r2SCAN meta-GGA gives an In atom (neighbours O at 2.05, 2.07, 2.09 and 2.10 Å; nearest metal Ga at 3.17 Å; 4.37 Å from the defect) at an O vacancy (charge +1; the missing O was bonded to 1 In and 2 Ga; nearest metals In at 1.7 Å, Ga at 1.8 Å, Ga at 2.3 Å, Ga at 3.2 Å and Ga at 3.6 Å) in amorphous InGaZnO4 of low density (4.75 g/cm³) (remark: a learned potential made the glass; this form is never the stable one in HSE06) a spin-up minus spin-down s-electron count in the atomic PAW sphere of 0.002 electrons, a p-orbital spin population in the atom's PAW sphere of 0.001 electrons and a d-orbital spin population in the atom's PAW sphere of 0.000 electrons.